Computed values

r2SCAN+SOC predicts that the (001) face of CaZnSn (Pnma, orthorhombic) (thickness t = 11.9 Å) has an electron work function of 2.5 eV.

hybrid DFT (HSE06) predicts that the (10-10) surface of HfCuZn (P-62m) (5.8 Å film) has an electron work function of 3.8 eV.